Calculated properties

formula	space group	case	functional	remark	result
BaSrHf2O6	Pmm2, no. 25	+2.4% uniaxial strain parallel to [001]	DFT-PBE	-	longest Ba bond length in the first coordination shell 3.069 Å; average transverse strain -0.565 %
GdFeO3-type BaZrS3	-	+3% equibiaxial strain in (010)	DFT-PBEsol	-	longest Ba bond length in the first coordination shell 3.472 Å; lattice strain perpendicular to the (010) planes -1.717 %
Ba2SrTi3O9	Pm, no. 6	-	DFT-r2SCAN	doubtful	longest Ba bond length in the first coordination shell 2.935 Å
Ba2Sn3	Immm, no. 71	+0.8% equibiaxial strain in (010)	DFT-PBEsol	-	longest Ba bond length in the first coordination shell 4.294 Å; lattice strain perpendicular to the (010) planes -0.673 %
Ba2InSbSe5	Cmc21, no. 36	-3% equibiaxial strain in (001)	DFT (LDA)	-	longest Ba bond length in the first coordination shell 3.850 Å; lattice strain perpendicular to the (001) planes 3.680 %
tetragonal BaTiO3	-	-2% equibiaxial strain in (110)	DFT-PBEsol	doubtful	longest Ba bond length in the first coordination shell 2.839 Å
BaSrRu2O6	Imm2, no. 44	+1% equibiaxial strain in (001)	DFT-PBE	-	longest Ba bond length in the first coordination shell 3.005 Å; lattice strain perpendicular to the (001) planes -0.825 %
BaSrTi2O6	Cm	-0.8% biaxial strain in the (010) plane	DFT-PBEsol	-	longest Ba bond length in the first coordination shell 2.860 Å; lattice strain perpendicular to the (010) planes 0.443 %
Ba2LaNbO6	C2/m, no. 12	+2% equibiaxial strain in (001)	DFT-PBEsol	-	longest Ba bond length in the first coordination shell 2.851 Å; lattice strain perpendicular to the (001) planes -1.977 %
Ba4Ti3O10	Cmce, no. 64	-0.75% uniaxial strain parallel to [010]	DFT-PBEsol	-	longest Ba bond length in the first coordination shell 2.855 Å; average transverse strain 0.145 %
Ba2YTaF12	C222	-1% uniaxial strain along [010]	DFT-PBEsol	-	longest Ba bond length in the first coordination shell 3.102 Å; average transverse strain 0.466 %
BaPbHf2O6	Pmm2, no. 25	+0.8% uniaxial strain parallel to [001]	DFT-PBEsol	-	longest Ba bond length in the first coordination shell 3.067 Å; average transverse strain -0.187 %
BaCaTi2O6	Amm2, no. 38	-1.5% equibiaxial strain in (001)	DFT-r2SCAN	-	longest Ba bond length in the first coordination shell 2.901 Å; lattice strain perpendicular to the (001) planes 0.994 %
Ba3ZrTi2O9	Pmm2, no. 25	-	DFT-r2SCAN	-	longest Ba bond length in the first coordination shell 3.005 Å
BaSrTiPbO6	Pmm2, no. 25	-	DFT-r2SCAN	-	longest Ba bond length in the first coordination shell 3.082 Å
Ba3HfTi2O9	Pmm2, no. 25	+2.4% equibiaxial strain in (100)	DFT-PBE	-	longest Ba bond length in the first coordination shell 3.156 Å; lattice strain perpendicular to the (100) planes -1.434 %
BaNiF4	Cmc21, no. 36	+1.5% uniaxial strain parallel to [100]	DFT-PBEsol	-	longest Ba bond length in the first coordination shell 2.794 Å; average transverse strain -0.646 %
BaFe2P2O8	P-1, no. 2	-	DFT-r2SCAN	-	longest Ba bond length in the first coordination shell 3.586 Å
Ba3Ti2SnO9	Cmmm, no. 65	at 10 GPa	DFT-r2SCAN	-	longest Ba bond length in the first coordination shell 2.849 Å; relative volume change -5.035 %
Ba2CaHf3O9	Amm2, no. 38	-2.4% uniaxial strain parallel to [100]	DFT-PBE	-	longest Ba bond length in the first coordination shell 3.639 Å; average transverse strain 0.566 %
Ba2In2O5	Ima2	-	DFT-PBE	-	longest Ba bond length in the first coordination shell 2.893 Å
BaSrPdO3	Imm2, no. 44	at 12 GPa	DFT-PBEsol	-	longest Ba bond length in the first coordination shell 2.700 Å; relative volume change -9.186 %
Ba2CaNb3O9	Cmmm	+2% uniaxial strain along [100]	DFT-PBEsol	-	longest Ba bond length in the first coordination shell 2.923 Å; average transverse strain -0.614 %